compound & symmetry & case & functional & remark & energy relative to the Fm-3m order [meV/atom] \\
\hline
tetragonal Ni$_{6}$SiGe & P4/mmm & P4/mmm order with 67% unlike pairs & DFT (PBEsol) & - & -3.510 \\
tetragonal InAlPt$_{6}$ & P4/mmm & P4/mmm order with 33% unlike pairs & optB88-vdW & doubtful: it includes the strain energy of another functional's geometry & -26.81 \\
Sr2AlTaO6 & P4/mmm & P4/mmm order with 67% unlike pairs & PET-OMat-S (machine-learned potential) & - & 46.40 \\
tetragonal AlCo$_{2}$Zr & P4/mmm & P4/mmm order with 33% unlike pairs & MACE-MPA-0 (machine-learned potential) & - & 119.4 \\